DFT results

compound; symmetry; functional; result
ScNi5; Cmmm; r²SCAN; "average QTAIM charge of Sc 1.51 e; average QTAIM charge of Ni -0.30 e"
Pd12AlSb3; P4/mmm; r²SCAN; "average QTAIM charge of Pd -0.30 e; average QTAIM charge of Al 1.65 e; average QTAIM charge of Sb 0.64 e"
Mg3CrRh4; P4/mmm; r²SCAN; "average QTAIM charge of Mg 1.59 e; average QTAIM charge of Cr 0.90 e; average QTAIM charge of Rh -1.41 e"
NbMoNi6; Pmm2; r²SCAN; "average QTAIM charge of Nb 1.29 e; average QTAIM charge of Mo 0.77 e; average QTAIM charge of Ni -0.34 e"
YTaCo4B4; P4/mmm; r²SCAN; "average QTAIM charge of Y 1.75 e; average QTAIM charge of Ta 1.71 e; average QTAIM charge of Co -0.23 e; average QTAIM charge of B -0.63 e"
KPb2InBr6; R3; r²SCAN+rVV10; "average QTAIM charge of K 0.86 e; average QTAIM charge of Pb 1.21 e; average QTAIM charge of In 0.75 e; average QTAIM charge of Br -0.67 e"
ZnTe; F-43m; r²SCAN+rVV10; "average QTAIM charge of Zn 0.59 e; average QTAIM charge of Te -0.59 e"
MgInBi; Pnma; r²SCAN+rVV10; "average QTAIM charge of Mg 1.48 e; average QTAIM charge of In 0.05 e; average QTAIM charge of Bi -1.53 e"
Ba2Au3Ga4Ge; P-4m2; r²SCAN; "average QTAIM charge of Ba 1.30 e; average QTAIM charge of Au -1.07 e; average QTAIM charge of Ga 0.26 e; average QTAIM charge of Ge -0.44 e"
Sc4C2P; Cmcm; r²SCAN; "average QTAIM charge of Sc 1.62 e; average QTAIM charge of C -2.22 e; average QTAIM charge of P -1.95 e"
Pt2CrS6; C2/m; r²SCAN+rVV10; "average QTAIM charge of Pt 0.53 e; average QTAIM charge of Cr 1.40 e; average QTAIM charge of S -0.41 e"
Ba8Sr2Ag; C2/m; r²SCAN; "average QTAIM charge of Ba 0.30 e; average QTAIM charge of Sr -0.44 e; average QTAIM charge of Ag -1.55 e"